First-principles data

1. Ag2S3Si (space group P21/c): M06-2X theoretical smallest direct gap 5.463 eV
2. C4H5NO3 (space group P212121), at 4 gigapascals: GW (G0W0@r2SCAN) theoretical smallest direct gap 7.062 eV
3. CaO8Rb2Se2 (space group R-3m), -2.25% (0001) biaxial strain: DFT (r2SCAN) theoretical smallest direct gap 4.618 eV
4. MoO6Sr3 (space group C2/m), -2.25% [010] uniaxial strain: GW (G0W0@r2SCAN) theoretical smallest direct gap 4.181 eV
5. BiNaO6Sc2 (space group R3): hybrid DFT (HSE06) theoretical smallest direct gap 3.483 eV
6. Cd8Mg2S6Se3Te (space group Pm): rev-vdW-DF2 theoretical smallest direct gap 0.635 eV
7. C2H7N3S2 (space group P-1), at 3 gigapascals: DD-r2SCANH (remark: doubtful: the cell may not be fully relaxed) theoretical smallest direct gap 3.053 eV
8. Hg3STe3Zn (space group R3m), applied [11-20]–[0001] shear of +5.4%: evGW@r2SCAN (remark: doubtful: the cell may not be fully relaxed) theoretical smallest direct gap 0.418 eV
9. CKN (space group R3m), at 20 gigapascals: DFT (LDA) theoretical smallest direct gap 4.792 eV
10. ordered In0.75Ga0.25Te (space group P3m1): PBEsol+D3(BJ)+SOC (remark: doubtful: the gap is so narrow that the bands may be crossed or inverted) theoretical smallest direct gap 0.034 eV
11. CaBiSe2Br (space group C2/m), -1.5% biaxial strain in the (001) plane: hybrid DFT (HSE06) theoretical smallest direct gap 2.667 eV
12. C17H13F3O5S (space group P-1): HSE06+D3(BJ) theoretical smallest direct gap 2.452 eV, hole mass (harmonic mean over directions) 1.978 m_e